Crystal & Symmetry & Case & Method & Remark & Result \\
\hline
rhombohedral Bi2Se3 & R-3m & interstitial F, with the pure elements as reservoirs & rev-vdW-DF2 with HSE06 band edges & a lower state may be missing; not checked against measurements & formation energy with the Fermi level at midgap -1.83 eV; lowest-formation-energy charge state at midgap -1 e \\
aqueous-phase scission of the indium–oxygen bond in In(OH)F(H2O)-OIn(OH)2(H2O) (a molecular model for In2O3) by the F⁻ ion & - & plus 3 explicit H2O, etchant conc. 1 M, route beginning with attachment of the incoming group to the metal & ωB97M-V/C-PCM//B3LYP-D4 & this method missed its lab check; the metal has fewer neighbors than in many solids, so may react far more easily than its film; the metal may hold too few waters; ωB97M-V's barriers on metals are below measured ones; forms with a further bridge, which can be much lower, were left out & Gibbs free energy barrier at 25 °C (largest rise from the reactants or any preceding minimum) 40.4 kJ mol⁻¹; log10(k_Eyring/s⁻¹) per bond at 25 °C with 1 mol/L etchant 5.7 \\
a-InGaZnO (In:Ga:Zn = 3:2:1) & - & O atom (neighbours Ga at 1.81 Å (which has 4 O), In at 2.14 Å (6 O), In at 2.21 Å (5 O); 3.12 Å from the defect) at an O vacancy (charge 0; the missing O was bonded to 1 In, 1 Ga and 2 Zn; nearest metals Ga at 1.7 Å, Zn at 2.0 Å, In at 2.4 Å, Zn at 2.5 Å and Ga at 3.2 Å) & LAK on r2SCAN geometries & such values missed their lab check; a learned potential made the glass & C_Q(¹⁷O) 4.99 MHz; η (EFG) 0.83 \\
monoclinic ZrO2 & P21/c & Ta on Zr's site next to interstitial H, charge +1, spin 1/2, about C1 symmetry, nucleus: Ta with 7 O at 2.06 to 2.20 Å and 1 H at 2.36 Å, part of the defect and with the most spin & hybrid DFT (HSE06) & transition-metal guests' couplings missed their lab check; this charge is never the stable one; the orbital term is left out, and may be large; the isotropic part lacks core polarization; in a test radical the isotropic part was over 25% off the all-electron value & A_dip(¹⁸¹Ta) (A∥ = A_iso + 2A_dip) -66.4 MHz \\
supported Sn_6 cluster on W(110) with a half-monolayer (2×1) adlayer of O in 3-fold hollows & - & most stable configuration found, no reaction with the surface & DFT (PBEsol) & the same calculation in r2SCAN+rVV10 missed its lab check; the program warned about an electronic state; the flat form isn't level & average binding energy per atom of the supported cluster, free-atom reference (positive = bound) 3.69 eV \\
solid C24H54Ge3O3 (SMILES C[C](C)(C)[Ge]1([C](C)(C)C)[O][Ge]([C](C)(C)C)([C](C)(C)C)[O][Ge]([C](C)(C)C)([C](C)(C)C)[O]1) & - & hypothetical R-3c molecular crystal with 2 formula units in the primitive cell, packing taken from the Si analog & PBE0-D4//rev-vdW-DF2 & the same calculation in rev-vdW-DF2 missed its lab check on differences between like compounds & electronic sublimation energy (no vibrational corrections) 122.7 kJ mol⁻¹; latent heat of sublimation at 298 K, estimated by subtracting 2RT from the static energy 117.8 kJ mol⁻¹; dispersion component (D4) of the static energy of sublimation 149.6 kJ mol⁻¹ \\
third activated complex of the reaction in which an aqueous OH⁻ ion breaks the silicon–oxygen bond of the SiO2 model compound Si(OH)F2-OSiH3 & - & 4 further explicit waters, etchant at 1 mol/L, associative path; at this point: Si-O breaks & B3LYP-D4/C-PCM & - & Si(central)–O(leaving) bond length 2.610 Å; imaginary frequency (absolute value) 108 cm-1 \\
a-InGaZnO (In:Ga:Zn = 3:1:1) & - & Ga atom (bonded to 4 O and 1 H; to 4 O without the defect; 2.04 Å from the defect) at an O vacancy with one H 2.8 Å away (charge -1; as H on metal; the missing O was bonded to 3 In; the metals nearest to the vacant site are In at 1.6 Å, In at 1.8 Å, In at 2.3 Å, In at 3.2 Å and Ga at 3.6 Å) & DFT (r2SCAN) & such values missed their lab check; a learned potential made the glass; it may ionize in a larger cell; metals trap two of the electrons, and in HSE06 such forms are almost never as stable as charge +1 & ⁷¹Ga QCC (C_Q) 16.5 MHz; η (EFG) 0.65 \\
V_O–N complex near the interface of SiO2 with Si(001), model 2 & - & in the silicon, 0.8 Å away from interface 1 & HISS & one site in one model; includes a wider rearrangement of the stack; its depth differs with its charge; not checked against measurements & passivation reaction energy referenced to molecular N2 (E_F at Si mid-gap, negative = exothermic) -1.08 eV; passivation energy with NH3, releasing 3/2 H2 (negative if exothermic, Fermi level at Si midgap) 0.14 eV \\
wurtzite GaN & - & defect pair of Ge at the Ga position and Li at the Ga position, charge 0, spin 1/2, about Cs symmetry, nucleus: N with 3 Ga at 1.94 Å, with the most spin & DD-PBE0 on HSE06 geometries & - & a_iso(¹⁴N) 26.0 MHz; dipolar hyperfine coupling T of ¹⁴N (A∥ = A_iso + 2T) 35.4 MHz; C_Q(¹⁴N) 4.14 MHz; integrated spin magnetization in the atom's Voronoi volume 0.758 electrons \\
gas-phase reaction RuO(NH2)2F2 + NH3 → RuO(NH2)3F + HF & - & - & r2SCAN-D4//ωB97X-D3(BJ) & the same calculation in ωB97M-V missed its lab check on transition metals' reaction enthalpies & enthalpy change from reactants to products at 298 K 5.7 kJ mol⁻¹ \\
cubic ZrN & Fm-3m & fully relaxed (110)[001] shear deformation & DFT (r2SCAN) & - & separation of the zirconium–nitrogen neighbours most extended by the load when sheared to 17.5% strain 2.309 Å; separation of the zirconium–nitrogen neighbours most extended by the load when sheared to 21% strain 2.318 Å; separation of the zirconium–nitrogen neighbours most extended by the load when sheared to 24.5% strain 2.328 Å; separation of the zirconium–nitrogen neighbours most extended by the load when sheared to 28% strain 2.342 Å; separation of the zirconium–nitrogen neighbours most extended by the load when sheared to 31.5% strain 2.359 Å \\
amorphous In-Ga-O with In:Ga = 1:1 & - & O atom (bonded to 1 In and 2 Ga; 2.30 Å from the defect) at an O vacancy holding one H (charge -1; as H on metal; the missing O was bonded to 2 In and 2 Ga; nearest metals Ga at 1.9 Å, In at 2.1 Å, In at 2.2 Å, Ga at 2.3 Å and Ga at 3.6 Å) & HSE06 on r2SCAN geometries & such values missed their lab check; a learned potential made the glass; metals trap two of the electrons, and in HSE06 such forms are almost never as stable as charge +1 & C_Q(¹⁷O) 5.29 MHz \\
Si–O bond cleavage in Si(OSiH3)3-OSiH3 (SiO2 cluster model) by HF2⁻ and NH4⁺ in aqueous solution & - & 3 extra explicit H2O, [preassociated etchant] = 1 M, associative mechanism & PBE0-D3(BJ)/SMD//B3LYP-D4 & this method missed its lab check & Gibbs free energy barrier at 25 °C (largest rise from the reactants or any preceding minimum) 62.4 kJ mol⁻¹; log10 k (Eyring, per bond, k in s⁻¹, 25 °C, 1 M preassociated etchant) 1.9 \\
solid Ti(C18H15As)2Cl4 (C18H15As has SMILES c1ccc([As](c2ccccc2)c2ccccc2)cc1) & - & molecular crystal, space group P-1, 1 formula unit per primitive cell, idealized ordered version of a disordered crystal & rev-vdW-DF2 & this method missed its lab check on differences between like compounds & ΔZPE of sublimation -4.4 kJ mol⁻¹ \\
H/Si(100)-(2×1) with one H at each end of every dimer & - & reaction Si-H* + SiH2Me2 → Si-SiHMe2* + H2 (ligand exchange on a hydrogen-ended surface), lateral cell size 1.18 nm² & HSE06-D3(BJ)//r2SCAN+rVV10 & its k-points omit Γ, so the gap may be too wide & position of the reacted slab's lowest empty electronic state relative to E_vac after release of any product gas -3.09 eV \\
fully dehydroxylated α-quartz SiO2(0001) (siloxane-terminated) & - & band of the Si-N stretch of N bonded to two C and Si (mixed with the symmetric N-C stretch of CH3 bonded to N; motion of the slab's own bonds; one mode per cell) at the reacting site after the step SiMe3(NMe2) → SiMe3* + NMe2*, A_cell = 1.4 nm² & DFT (PBEsol) & the product may have lower forms & bond length averaged over the stretching bonds 1.725 Å \\
rutile SnO2 & P42/mnm & N on O's site next to N on O's site, charge +1, spin 1/2, about C1 symmetry, nucleus: Sn with 5 O at 2.05 to 2.07 Å and 1 N at 2.23 Å, 3.24 Å from the atom with the most spin & DD-PBE0 on HSE06 geometries & this charge is never the stable one & integrated spin magnetization in the atom's Voronoi volume 0.028 electrons \\
monoclinic Ga2O3 & - & defect pair of Ca at the Ga position and Li at the Ga position, charge 0, spin 1/2, on the Ga site with 4 O at a mean 1.84 Å and the Ga site with 6 O at a mean 2.00 Å, about C1 symmetry, nucleus: O with 1 O at 1.31 Å, 1 Ga at 2.18 Å and 1 Ca at 2.43 Å, with the most spin & hybrid DFT (HSE06) & - & l = 1 component of the spin population in the atom's PAW sphere 0.439 electrons \\
RuOF4 on the (0001) surface of ruthenium precovered with 11.8 fluorine atoms per nm² & - & lateral cell area: 1.02 nm² & RPBE//rev-vdW-DF2 & the same calculation in rev-vdW-DF2 missed its lab check on clean surfaces; it binds differently on the clean surface & coverage-induced change in adsorption energy from the clean surface (positive if weaker) 3.08 eV \\
3C-SiC & F-43m & Li at the C position, q = +1, spin moment 2 μB, Li relaxed off-site into an interstitial-vacancy-like configuration, defect density 1e20 cm⁻³, T = 300 K, RTA without phonon-carrier scattering & r2SCAN + T-matrix and Boltzmann transport & this method missed its lab check on dopants that give free carriers; the defect's scattering is probably a little low; leaves out scattering by the defect's spin or reorientation; may not be converged in the phonon mesh; rough, as a distortion around the defect is nearly unstable & 50% accumulation frequency of the lattice thermal conductivity 6.8 THz; phonon MFP Λ at κ_cum/κ_L = 50% 48 nm \\
gas-phase dissociation Pt(MeCp)Me2(NH2)⁺ → PtMe2(NH2)⁺ + MeCp & - & - & ωB97M-V//ωB97X-D3(BJ) & not checked against measurements & energy of dissociation at 0 K 3.08 eV \\
aqueous reaction GeF3-OSi(OH)3 + H3PO4 (Ge–O cleavage, Ge silicate cluster model) & - & explicit solvation by 3 further H2O, 1 mol dm⁻³ etchant, by an associative mechanism & PBE0-D3(BJ)/SMD//B3LYP-D4 & this method missed its lab check; in ωB97M-V/SMD it lies below a neighboring minimum, so is no barrier from that side & G_rel of the 4th TS (H transfer, 25 °C, zero at separated reactants) -37.9 kJ mol⁻¹; ΔG(TS5) vs. separated reactants (H transfer, 25 °C) -32.3 kJ mol⁻¹ \\
Nb4N3 & I4/mmm & Cd migration by the vacancy mechanism, on Nb's site, paired with a vacancy of Nb & RPBE on r2SCAN geometries & the same calculation in r2SCAN missed its lab check & diffusion activation energy at constant vacancy concentration 3.12 eV \\
Ta_2 supported on β-Si3N4 (10-10) with 4.5 NH2 per nm² and 4.5 NH per nm² & - & most stable configuration found, no reaction with the surface & HSE06+D3(BJ)//r2SCAN+rVV10 & the same calculation in r2SCAN+rVV10 missed its lab check; may include a change of the surface itself; rests on an intact structure that is metastable against reacting with the surface & energy gain per atom on clustering of isolated adatoms (positive if clustering is favourable) 1.54 eV; dissociation energy for loss of one atom as an isolated adatom 3.07 eV; average binding energy per atom of the supported cluster, free-atom reference (positive = bound) 3.44 eV \\
transition state for the gas-phase protolysis reaction MoF5 + H2O2 → Mo(OOH)F4 + HF & - & S = 1/2 pathway & ωB97X-D3(BJ) & - & forming H–F bond length 1.12 Å; Mayer bond order between the bond-forming H and F atoms 0.53 \\
wet-etch step in which aqueous NH2O⁻ breaks the Si-H bond of SiGe (modeled as the cluster SiH(GeH3)2-H) & - & explicit solvation by 3 further H2O, 1 mol dm⁻³ etchant, by an associative mechanism & r2SCAN-D4/SMD//B3LYP-D4 & this method missed its lab check & Gibbs free energy barrier at 25 °C (largest rise from the reactants or any preceding minimum) 64.9 kJ mol⁻¹; log10(k_Eyring/s⁻¹) per bond at 25 °C with 1 mol/L etchant 1.4 \\
hexagonal TaB2 & P6/mmm & Li at the Ta position & optB86b-vdW on r2SCAN geometries & not checked against measurements & defect formation energy of dissolved Li, chemical potentials fixed by bulk Li and bulk Ta -0.59 eV \\
cubic Y2O3 & - & interstitial W, in the lowest-energy configuration along its migration path & DFT (PBEsol) & not checked against measurements & ΔV_rel (q = +2, E_F = E_V) 10.9 Å^3; V_rel (q = +2, E_F = CBM) 19.1 Å^3 \\
reaction of H3O⁺(aq) with the HfO2 model cluster Hf(OH)3-OHf(OH)3 that hydrolyzes the Hf–O bond & - & with 4 extra water molecules treated explicitly, 1 mol L⁻¹ etchant, via hydrolysis & PBE0-D3(BJ)/SMD//B3LYP-D4 & this method missed its lab check; the change with temperature is unreliable; the metal has fewer neighbors than in many solids, so may react far more easily than its film; the metal may hold too few waters; ωB97M-V's barriers on metals are below measured ones; forms with a further bridge, which can be much lower, were left out & log10(k_Eyring/s⁻¹) per bond at 80 °C with 1 mol/L etchant 5.0; log10(k_Eyring/s⁻¹) per bond at 160 °C with 1 mol/L etchant 6.4 \\
bulk BaF2 & Fm-3m & etch reaction BaF2(s) + TMEDA(g) → BaF2(TMEDA)(g) (TMEDA = tetramethylethylenediamine) & RPBE//r2SCAN+rVV10 & only r2SCAN+rVV10 has a lab check's verdict & net reaction energy per atom removed 2.14 eV \\
sinoite (Si2N2O) & - & defect pair of B at the Si position and an O vacancy, ground-state configuration in each charge state & hybrid DFT (HSE06) & not checked against measurements & (1−/0) thermodynamic transition level above the valence band edge 3.88 eV; pressure coefficient of ε(0/-1) − E_V 3 meV/GPa; rate of change with pressure of E_C − E_T for the (0/-1) level 54 meV/GPa \\